DFT results

[HSEsol] CrPd4(001) slab in I4/m, 7.7 Å thick film (remark: not the ground state): theoretical band gap = 0.00 eV
[r2SCAN+D4] indium monoselenide (InSe) in P-1: theoretical band gap = 1.34 eV [measured: InSe (γ): band gap = 1.25 eV (direct, bulk)]
[r2SCAN] Mn2SiGe3 in Amm2 (remark: not the ground state; doubtful: the cell isn't fully relaxed): theoretical band gap = 0.00 eV
[PBEsol+DMFT] Y2RhGa3 in P6_3/mmc: theoretical band gap = 0.00 eV
[r2SCAN] strontium peroxide (SrO2) in Cmcm, (100) facet, 12.9 Å thick film: theoretical band gap = 2.93 eV
[PBEsol] Au2Ag3, (100)-cut slab, ca. 10 Å thick, outermost silver exchanged for zinc: theoretical band gap = 0.00 eV
[optPBE-vdW] RuTlF6 in R-3m: theoretical band gap = 0.83 eV
[HSE12s] Co2Ag2Cu(001) slab in C2/m, 11.0 Å thick film: theoretical band gap = 0.00 eV